Computed values

clean Ru(0001), reaction Ta(NtBu)(NMe2)3 → Ta(NtBu)(NMe2)2* + NMe2* (Ta(NtBu)(NMe2)3 = (tert-butylimido)tris(dimethylamido)tantalum) at a full inhibitor layer of butanethiol (bound by BuSH → C4H9S* + ½ H2; 5.7 per nm²), less one molecule per cell,, 1.57 nm² cell, gas at 10 Pa | transition-state theory on rev-vdW-DF2//r²SCAN+rVV10 (remark: not checked against measurements; a structure isn't fully relaxed; from a constrained structure, not a true saddle; with estimated vibrations) | log10(k/s⁻¹) from the adsorbed state at 250 °C -44.8
amorphous HfO2 surface bearing 6.7 OH groups per nm², reaction Hf(NEtMe)4 → Hf(NEtMe)3* + NEtMe* (Hf(NEtMe)4 = tetrakis(ethylmethylamido)hafnium), 1.19 nm² cell, gas at 10 Pa | transition-state theory on ωB97M-V//r²SCAN+rVV10 (remark: r2SCAN+rVV10 missed its lab check on sticking probabilities; crowded by its periodic images; includes a rearrangement of the surface; one patch of a glass that a learned potential made; with estimated vibrations) | log10(k/s⁻¹) from the adsorbed state at 250 °C 0.3